Simulation summary

r2SCAN on HSE06 geometries predicts that the indium–manganese complex (In_Ga–Mn_Ga) in GaN (charge 0, spin 2, about Cs symmetry, nucleus: N with 3 Ga at 1.94 Å and 1 Mn at 2.03 Å, 2.03 Å from the atom with the most spin) has a ¹⁴N NQCC of -1.17 MHz and a spin-up minus spin-down electron count in the atom's Voronoi cell of 0.080 electrons.

DD-PBE0 on HSE06 geometries gives Y on Al's site next to a vacancy of N in wurtzite AlN in P63mc (charge -2, spin 1/2, about Cs symmetry, nucleus: N with 4 Al at 1.86 to 1.99 Å, 3.53 Å from the atom with the most spin, mean of 2 alike) (remark: the sign means little, as η is near 1) a ¹⁴N NQCC of -0.27 MHz.

r2SCAN on HSE06 geometries gives the magnesium–vacancy complex (Mg_B–V_N) in c-BN (charge +1, spin 1/2, about C3v symmetry, nucleus: N with 4 B at 1.49 to 1.61 Å, 1.49 Å from the atom with the most spin, mean of 6 alike) a ¹⁴N NQCC of -0.83 MHz and a spin-up minus spin-down electron count in the atom's Voronoi cell of 0.018 electrons.